First-principles data

crystal  system  functional  remark  smallest-magnitude principal value of the ²⁹Si hyperfine tensor [MHz]  ²⁹Si hyperfine parameter A2 (principal values ordered by magnitude) [MHz]  ²⁹Si HF tensor principal value Aii (largest in magnitude) [MHz]
4H-carborundum  substitutional germanium impurity at the silicon site complexed with a substitutional boron impurity at the carbon site, 4H polytype, charge +1, spin 1, on the hexagonal site of Si and the quasi-cubic site of C, about C1 symmetry, nucleus: Si with 3 C at 1.87 to 1.89 Å and 1 B at 1.99 Å, 1.99 Å from the atom with the most spin  HSE06  the ground state is unsure; the isotropic part lacks core polarization  -10.5  16.7  17.2